| Crystal | Case | Theory | Remark | Result |
|---|---|---|---|---|
| indium gallium oxide (amorphous, 1 In per 5 Ga) | In atom (neighbours O at 2.09, 2.10, 2.11, 2.18 and 2.24 Å; nearest metal Ga at 3.19 Å; 4.28 Å from the defect) at an O vacancy (charge +1; the missing O was bonded to 1 In and 3 Ga; nearest metals Ga at 1.9 Å, Ga at 2.2 Å, Ga at 2.3 Å, In at 2.5 Å and Ga at 3.4 Å) | r²SCAN | a learned potential made the glass; this form is never the stable one in HSE06 | net s spin on the atom (in its PAW sphere) 0.004 electrons; net p spin on the atom (in its PAW sphere) 0.002 electrons; net d spin on the atom (in its PAW sphere) 0.000 electrons |
| a-InGaZnO4 cooled at a rate of 3 × 10¹² K/s | Zn atom (neighbours O at 1.97, 2.02, 2.04 and 2.06 Å; nearest metal Zn at 2.80 Å; 4.6 Å from the defect) at an O vacancy (charge +1; the missing O was bonded to 1 Ga and 3 Zn; nearest metals Ga at 1.8 Å, Zn at 2.1 Å, Zn at 2.9 Å, Zn at 3.1 Å and Ga at 3.3 Å) | HSE06 on r2SCAN geometries | a learned potential made the glass; it may ionize in a larger cell; this form is never the stable one in HSE06 | net s spin on the atom (in its PAW sphere) 0.003 electrons; net p spin on the atom (in its PAW sphere) 0.002 electrons; net d spin on the atom (in its PAW sphere) 0.001 electrons |
| gallium zinc oxide (amorphous, 2 Ga per 1 Zn) | Zn atom (neighbours O at 1.96, 1.99, 1.99 and 2.06 Å; nearest metal Ga at 2.82 Å; 4.5 Å from the defect) at an O vacancy (charge +1; the missing O was bonded to 1 Ga and 2 Zn; nearest metals Zn at 1.5 Å, Ga at 2.0 Å, Zn at 2.8 Å, Ga at 3.0 Å and Zn at 3.1 Å) | LAK on r2SCAN geometries | a learned potential made the glass; this form is never the stable one in HSE06 | net s spin on the atom (in its PAW sphere) 0.002 electrons; net p spin on the atom (in its PAW sphere) 0.002 electrons; net d spin on the atom (in its PAW sphere) 0.001 electrons |
| amorphous indium gallium zinc oxide with an atomic ratio of In:Ga:Zn = 1:3:2 | Ga atom (neighbours O at 1.83, 1.83 and 1.88 Å; H at 1.56 Å; nearest metal Zn at 2.88 Å; 1.56 Å from the defect) at an O vacancy holding one H (charge 0; as H on metal; the missing O was bonded to 2 Ga and 1 Zn; nearest metals Ga at 1.7 Å, Zn at 1.9 Å, Ga at 1.9 Å, Ga at 2.9 Å and Zn at 3.5 Å) | r²SCAN | a learned potential made the glass; this form is never the stable one in HSE06 | net s spin on the atom (in its PAW sphere) 0.025 electrons; net p spin on the atom (in its PAW sphere) 0.028 electrons; net d spin on the atom (in its PAW sphere) 0.006 electrons |
| gallium zinc oxide (amorphous, 5 Ga per 1 Zn) | O atom (neighbours Ga at 1.83 Å (which has 3 O), Ga at 1.87 Å (4 O), Zn at 1.89 Å (4 O); 3.31 Å from the defect) at an O vacancy (charge +1; the missing O was bonded to 3 Ga and 1 Zn; nearest metals Ga at 1.6 Å, Zn at 2.2 Å, Ga at 2.5 Å, Ga at 2.5 Å and Ga at 3.2 Å) | LAK on r2SCAN geometries | a learned potential made the glass; this form is never the stable one in HSE06 | net s spin on the atom (in its PAW sphere) 0.006 electrons; net p spin on the atom (in its PAW sphere) 0.058 electrons |
| amorphous indium gallium zinc oxide with an atomic ratio of In:Ga:Zn = 5:1:6 | O atom (neighbours Zn at 2.03 Å (which has 4 O), In at 2.12 Å (6 O), Zn at 2.16 Å (5 O), In at 2.20 Å (5 O); H at 2.27 Å; 2.27 Å from the defect) at interstitial H (charge 0; as H on metal; nearest metals Zn at 1.8 Å, Zn at 1.9 Å, In at 2.1 Å, Zn at 2.1 Å and In at 3.2 Å) | HSE06 on r2SCAN geometries | a learned potential made the glass; the structure isn't a minimum in HSE06; this form is never the stable one in HSE06 | net s spin on the atom (in its PAW sphere) 0.005 electrons; net p spin on the atom (in its PAW sphere) 0.116 electrons |
| amorphous indium gallium zinc oxide with an atomic ratio of In:Ga:Zn = 4:1:1 | In atom (neighbours O at 2.03, 2.08, 2.08 and 2.08 Å; nearest metal Zn at 3.02 Å; 2.51 Å from the defect) at an O vacancy holding one H (charge 0; as H on metal; the missing O was bonded to 3 In and 1 Ga; nearest metals In at 1.8 Å, In at 1.9 Å, In at 2.5 Å, In at 3.3 Å and In at 3.4 Å) | r²SCAN | a learned potential made the glass; it may ionize in a larger cell; this form is never the stable one in HSE06 | net s spin on the atom (in its PAW sphere) 0.002 electrons; net p spin on the atom (in its PAW sphere) -0.001 electrons; net d spin on the atom (in its PAW sphere) 0.000 electrons |
| amorphous indium gallium zinc oxide with an atomic ratio of In:Ga:Zn = 1:1:4 | Zn atom (neighbours O at 1.95, 1.96 and 1.97 Å; nearest metal Zn at 2.84 Å; 2.08 Å from the defect) with the most spin in its sphere at an O vacancy (charge +1; the missing O was bonded to 4 Zn; nearest metals Zn at 1.9 Å, Zn at 2.1 Å, Zn at 2.3 Å, Zn at 3.1 Å and In at 3.5 Å) | r²SCAN | a learned potential made the glass; this form is never the stable one in HSE06 | net s spin on the atom (in its PAW sphere) 0.052 electrons; net p spin on the atom (in its PAW sphere) 0.051 electrons; net d spin on the atom (in its PAW sphere) 0.001 electrons |
| amorphous indium gallium zinc oxide with an atomic ratio of In:Ga:Zn = 2:1:3 | O atom (neighbours Zn at 1.89 Å (which has 3 O), Zn at 1.91 Å (4 O), Zn at 2.06 Å (4 O), Zn at 2.21 Å (5 O); 5.06 Å from the defect) at an O vacancy (charge +1; the missing O was bonded to 3 In and 1 Zn; nearest metals In at 2.3 Å, In at 2.4 Å, Zn at 2.5 Å, In at 2.8 Å and Ga at 3.0 Å) | LAK on r2SCAN geometries | a learned potential made the glass; this form is never the stable one in HSE06 | net s spin on the atom (in its PAW sphere) 0.003 electrons; net p spin on the atom (in its PAW sphere) 0.062 electrons |
| amorphous indium gallium zinc oxide with an atomic ratio of In:Ga:Zn = 3:2:1 | Ga atom (neighbours O at 1.85, 1.86 and 1.86 Å; nearest metal In at 2.89 Å; 1.96 Å from the defect) with the most spin in its sphere at an O vacancy holding one H (charge 0; as H on metal; the missing O was bonded to 1 In, 2 Ga and 1 Zn; nearest metals In at 1.8 Å, Ga at 2.0 Å, Zn at 2.2 Å, Ga at 2.5 Å and Ga at 3.5 Å) | HSE06 on r2SCAN geometries | a learned potential made the glass; it may ionize in a larger cell; this form is never the stable one in HSE06 | net s spin on the atom (in its PAW sphere) 0.063 electrons; net p spin on the atom (in its PAW sphere) 0.073 electrons; net d spin on the atom (in its PAW sphere) 0.010 electrons |
| indium zinc oxide (amorphous, 1 In per 2 Zn) | Zn atom (neighbours O at 1.90, 1.92 and 1.95 Å; H at 1.78 Å; nearest metal Zn at 2.76 Å; 1.78 Å from the defect) at interstitial H (charge 0; as H on metal; nearest metals Zn at 1.7 Å, Zn at 1.8 Å, In at 2.8 Å, Zn at 2.9 Å and Zn at 3.3 Å) | LAK on r2SCAN geometries | a learned potential made the glass; the structure isn't a minimum in HSE06; this form is never the stable one in HSE06 | net s spin on the atom (in its PAW sphere) -0.007 electrons; net p spin on the atom (in its PAW sphere) 0.008 electrons; net d spin on the atom (in its PAW sphere) 0.048 electrons |
| amorphous indium gallium zinc oxide with an atomic ratio of In:Ga:Zn = 1:4:1 | O atom (neighbours Ga at 1.81 Å (which has 3 O), Ga at 1.92 Å (6 O), Ga at 1.94 Å (5 O); 3.24 Å from the defect) at an O vacancy (charge +1; the missing O was bonded to 1 In, 2 Ga and 1 Zn; nearest metals Ga at 1.7 Å, Zn at 2.0 Å, Ga at 2.3 Å, In at 2.4 Å and Ga at 3.5 Å) | r²SCAN | a learned potential made the glass; this form is never the stable one in HSE06 | net s spin on the atom (in its PAW sphere) 0.003 electrons; net p spin on the atom (in its PAW sphere) 0.045 electrons |